First-principles data

According to r2SCAN, the dilute limit of Cl doping in Ta2VC2 [R-3m] has a heat of solution of chlorine on the carbon sublattice of 2.36 eV, an E_sol(Cl_C) at the solubility limit of 4.68 eV and a misfit volume of substitutional chlorine on the carbon sublattice of 9.4 Å3.
At the r2SCAN level, a dilute Cl solute in TaNb2C3 [C2/m] shows a heat of solution of chlorine on the carbon sublattice of 2.04 eV, an E_sol(Cl_C) at the solubility limit of 3.77 eV and a misfit volume of substitutional chlorine on the carbon sublattice of 12.3 Å3.